Within DFT (r2SCAN), KAuS2 (P4/mbm) is found to have a density of 5.02 g/cm³, an energy above competing phases of -25 meV/atom and a cohesive energy of 3.25 eV/atom.
CrV3CN3 (P-6m2) (nonmagnetic calculation) was studied in DFT-PBE, where its bulk modulus equals 330 GPa.
Within DD-RSH-CAM with spin-orbit coupling, NaLu2AuO4 (R-3m) is found to have a calculated excess of the least direct gap over the band gap by DD-RSH-CAM of 0.08 eV.
Within DFT (r2SCAN), BaLaMn2O6 (Fm-3m) is found to have a volume of 11.9 Å³/atom.
Ru(SeO3)2 (P-1) was studied in DFT (r2SCAN) (remark: the magnetic order is undecided), where its largest atomic moment equals 1.10 μB, its magnetisation equals 0.00 T and its lead of parallel spins over the best other order equals -1.1 meV per magnetic atom.
Within r2SCAN+U, perovskite GdMnO3 is found to have a density of 7.41 g/cm³ and an energy above competing phases of -57 meV/atom.
Within DFT-PBE, RbCa2IO6 (P-31m) is found to have a volume of 21.2 Å³/atom.
Within r2SCAN+rVV10, TlAg3Te2 (P-1) is found to have a bulk modulus of 37 GPa.